DFT results

TiVO4 [Pmmm, orthorhombic], -1.5% (001) biaxial strain, out-of-plane dimension fixed / DFT-PBEsol / density of states within about 0.4 eV of the Fermi level: 0.387 states/eV per atom / spin polarisation near the Fermi level: 82.20 % / largest spin moment on one atom: 0.973 μB
W2GeSiO8 [Pmmm, orthorhombic], +4.5% shear, axes [001] and [100] / DFT-PBE / density of states within about 0.4 eV of the Fermi level: 0.329 states/eV per atom / energy relative to the unstrained cell: 8.843 meV/atom / shear stress: 6.054 GPa
Pb2Si2CGe3 [Cmm2, orthorhombic] / DFT-r2SCAN / density of states within about 0.4 eV of the Fermi level: 0.064 states/eV per atom
monoclinic Nb6C5, uniaxial strain ε = +2.4% along [100] / revPBE / density of states within about 0.4 eV of the Fermi level: 0.358 states/eV per atom
SnW3O8 [R-3, rhombohedral] / revPBE / density of states within about 0.4 eV of the Fermi level: 0.470 states/eV per atom
W10GeSi5 [Fmm2], +1.2% uniaxial strain along [010] / DFT-PBEsol / density of states within about 0.4 eV of the Fermi level: 0.558 states/eV per atom / energy relative to the unstrained cell: 2.366 meV/atom / uniaxial stress, positive in tension: 4.528 GPa
PdMnSbBi [P3m1], +1.5% biaxial strain in the (0001) plane / DFT-PBEsol / density of states within about 0.4 eV of the Fermi level: 0.633 states/eV per atom / largest spin moment on one atom: 3.446 μB / energy relative to the unstrained cell: 2.463 meV/atom / mean in-plane stress, positive in tension: 1.222 GPa
Mn5B2Si [I4/mcm, tetragonal] / DFT-r2SCAN / density of states within about 0.4 eV of the Fermi level: 0.517 states/eV per atom / spin polarisation near the Fermi level: 34.14 % / largest spin moment on one atom: 2.533 μB
W3TiSe6Te2 [Pmm2, orthorhombic] / DFT-PBE / density of states within about 0.4 eV of the Fermi level: 0.336 states/eV per atom
Li3Co2NiO6 [C2/m], -0.8% biaxial strain in the (001) plane / DFT-PBEsol (remark: doubtful) / density of states within about 0.4 eV of the Fermi level: 0.429 states/eV per atom
Ti4STe7 [P3m1], on the lattice of Mo4STe7 / MS2 / density of states within about 0.4 eV of the Fermi level: 0.750 states/eV per atom
GeSi2C2Sn [P3m1, trigonal] / optB88-vdW / density of states within about 0.4 eV of the Fermi level: 0.102 states/eV per atom
CoNiSi4 [I41/amd, tetragonal], uniaxial strain ε = -0.8% along [110] / DFT-PBE / density of states within about 0.4 eV of the Fermi level: 0.199 states/eV per atom / energy relative to the unstrained cell: 0.583 meV/atom / uniaxial stress, positive in tension: -1.698 GPa
Ti3Ta3C4N2 [P4mm, tetragonal], +1.2% shear, axes [110] and [001] / optB88-vdW / density of states within about 0.4 eV of the Fermi level: 0.364 states/eV per atom
MnS2 [Fd-3m], spins ferromagnetic / DFT-PBE / density of states within about 0.4 eV of the Fermi level: 0.369 states/eV per atom / spin polarisation near the Fermi level: -9.36 % / largest spin moment on one atom: 2.698 μB [measured: MnS2 (Pa-3): ordered moment = 5 μB (for Mn, 4.2 K)]
Li2Pt5Zn5 [Cmm2] / DFT-r2SCAN / density of states within about 0.4 eV of the Fermi level: 0.320 states/eV per atom
Bi4TeSe [P-3m1, trigonal] / r²SCAN+D3(BJ) / density of states within about 0.4 eV of the Fermi level: 0.445 states/eV per atom
CuFeS2O8 [C2/m, monoclinic] / DFT-PBE / density of states within about 0.4 eV of the Fermi level: 0.469 states/eV per atom / spin polarisation near the Fermi level: -41.82 % / largest spin moment on one atom: 3.854 μB
Si8Ge7C [F-43m, cubic], under biaxial strain of +2% in the (001) plane / DFT (LDA) / density of states within about 0.4 eV of the Fermi level: 0.109 states/eV per atom / energy relative to the unstrained cell: 7.666 meV/atom / mean in-plane stress, positive in tension: 3.146 GPa
YTaFe4 [P-6m2], no spin / revPBE / density of states within about 0.4 eV of the Fermi level: 1.602 states/eV per atom
VW3Si8 [Immm, orthorhombic] / DFT-PBE (remark: doubtful: the average over energy may be far from the value at the Fermi level itself, and can even change the other way) / density of states within about 0.4 eV of the Fermi level: 0.250 states/eV per atom
Hf3W2Si3 [P63/mcm, hexagonal] / DFT-PBEsol / density of states within about 0.4 eV of the Fermi level: 0.494 states/eV per atom
Nb2W2S5TeSe2 [Pm, monoclinic] / PBE+D3(BJ) / density of states within about 0.4 eV of the Fermi level: 0.341 states/eV per atom
Ir3Se8 [R-3, rhombohedral] / DFT-PBEsol (remark: doubtful) / density of states within about 0.4 eV of the Fermi level: 0.288 states/eV per atom